Simulation summary

Crystal & Symmetry & Method & Result \\
\hline
Y$_3$HfNi$_8$ & R3m & r2SCAN & number of electrons in occupied 4d states per Y atom 2.4; mean energy of the filled yttrium 4d states measured from the Fermi level -2.73 eV; number of electrons in occupied 5d states per Hf atom 3.0; mean energy of the filled hafnium 5d states measured from the Fermi level -2.66 eV; number of electrons in occupied 3d states per Ni atom 8.8; mean energy of the filled nickel 3d states measured from the Fermi level -2.08 eV \\
Ca$_2$ZnPuO$_6$ & P2$_1$/c & r2SCAN+U & number of electrons in occupied 3d states per Zn atom 9.9; zinc 3d band centre (filled states only, valence band top at zero) -5.03 eV; number of electrons in occupied 6d states per Pu atom 1.7; plutonium 6d band centre (filled states only, valence band top at zero) -3.83 eV; number of electrons in occupied 5f states per Pu atom 4.7; plutonium 5f band centre (filled states only, valence band top at zero) -2.11 eV \\
HfIn & C2/m & r2SCAN & number of electrons in occupied 5d states per Hf atom 3.1; mean energy of the filled hafnium 5d states measured from the Fermi level -1.88 eV; number of electrons in occupied 5s states per In atom 1.1; mean energy of the filled indium 5s states measured from the Fermi level -6.09 eV; number of electrons in occupied 5p states per In atom 2.2; mean energy of the filled indium 5p states measured from the Fermi level -3.33 eV \\
Cu$_6$ZnGa$_2$ & C2/m & r2SCAN & number of electrons in occupied 3d states per Cu atom 9.8; mean energy of the filled copper 3d states measured from the Fermi level -3.47 eV; number of electrons in occupied 3d states per Zn atom 10; mean energy of the filled zinc 3d states measured from the Fermi level -7.86 eV; number of electrons in occupied 4s states per Ga atom 1.3; mean energy of the filled gallium 4s states measured from the Fermi level -7.24 eV \\
Y$_6$AuSe$_5$ & C2/m & r2SCAN & number of electrons in occupied 4d states per Y atom 2.2; number of electrons in occupied 5d states per Au atom 9.4; mean energy of the filled gold 5d states measured from the Fermi level -5.42 eV; number of electrons in occupied 4p states per Se atom 4.6; mean energy of the filled selenium 4p states measured from the Fermi level -4.92 eV \\
K$_2$Mo$_2$O$_3$(O$_2$)$_4$·4H$_2$O & P$\bar{1}$ & r2SCAN & number of electrons in occupied 1s states per H atom 0.4; hydrogen 1s band centre (filled states only, valence band top at zero) -7.46 eV \\
Ca$_6$Zn$_{16}$N & Im$\bar{3}$m & r2SCAN & number of electrons in occupied 3d states per Zn atom 10; mean energy of the filled zinc 3d states measured from the Fermi level -7.56 eV; number of electrons in occupied 2p states per N atom 4.9; mean energy of the filled nitrogen 2p states measured from the Fermi level -2.41 eV \\
Ca$_3$RhZn$_2$ & Pnma & r2SCAN & number of electrons in occupied 4d states per Rh atom 9.0; mean energy of the filled rhodium 4d states measured from the Fermi level -2.16 eV; number of electrons in occupied 3d states per Zn atom 10; mean energy of the filled zinc 3d states measured from the Fermi level -7.34 eV \\
Li4TlBiO6 & C2 & r2SCAN & number of electrons in occupied 6s states per Tl atom 0.8; thallium 6s band centre (filled states only, valence band top at zero) -5.24 eV; number of electrons in occupied 6p states per Tl atom 0.7; thallium 6p band centre (filled states only, valence band top at zero) -2.74 eV; number of electrons in occupied 6s states per Bi atom 1.0; bismuth 6s band centre (filled states only, valence band top at zero) -8.19 eV \\
K$_5$AuSb$_2$ & R$\bar{3}$m & r2SCAN+rVV10 & number of electrons in occupied 5p states per Sb atom 4.6; antimony 5p band centre (filled states only, valence band top at zero) -0.94 eV \\
LiPb$_2$PaS$_5$ & Cmc2$_1$ & r2SCAN+rVV10 & number of electrons in occupied 3p states per S atom 4.6; sulfur 3p band centre (filled states only, valence band top at zero) -2.11 eV \\
PbInSbBr$_6$ & P$\bar{3}$1c & r2SCAN+rVV10 & number of electrons in occupied 6s states per Pb atom 2.0; lead 6s band centre (filled states only, valence band top at zero) -7.69 eV; number of electrons in occupied 6p states per Pb atom 1.4; number of electrons in occupied 5s states per In atom 1.9; indium 5s band centre (filled states only, valence band top at zero) -2.87 eV; number of electrons in occupied 5p states per In atom 0.8 \\
Zr$_4$SiN$_2$ & Cmcm & r2SCAN & number of electrons in occupied 4d states per Zr atom 2.8; mean energy of the filled zirconium 4d states measured from the Fermi level -2.80 eV; number of electrons in occupied 3p states per Si atom 3.0; mean energy of the filled silicon 3p states measured from the Fermi level -3.10 eV; number of electrons in occupied 2p states per N atom 4.1; mean energy of the filled nitrogen 2p states measured from the Fermi level -4.94 eV \\
Ag$_6$Ga & R$\bar{3}$ & r2SCAN & number of electrons in occupied 4d states per Ag atom 9.9; mean energy of the filled silver 4d states measured from the Fermi level -4.84 eV; number of electrons in occupied 4s states per Ga atom 1.4; mean energy of the filled gallium 4s states measured from the Fermi level -6.36 eV; number of electrons in occupied 4p states per Ga atom 2.5; mean energy of the filled gallium 4p states measured from the Fermi level -3.53 eV \\
Ba$_2$AlSnSe$_5$ & Cmc2$_1$ & r2SCAN+rVV10 & number of electrons in occupied 5p states per Ba atom 6.0; mean energy of the filled barium 5p states measured from the Fermi level -13.03 eV; number of electrons in occupied 3p states per Al atom 1.7; number of electrons in occupied 5s states per Sn atom 1.6; mean energy of the filled tin 5s states measured from the Fermi level -6.37 eV; number of electrons in occupied 5p states per Sn atom 1.9 \\
Bi$_2$MnGeS$_6$ & R3 & r2SCAN & number of electrons in occupied 6s states per Bi atom 2.0; bismuth 6s band centre (filled states only, valence band top at zero) -10.31 eV; number of electrons in occupied 6p states per Bi atom 2.1; number of electrons in occupied 3d states per Mn atom 5.3; manganese 3d band centre (filled states only, valence band top at zero) -2.92 eV; number of electrons in occupied 4s states per Ge atom 1.3 \\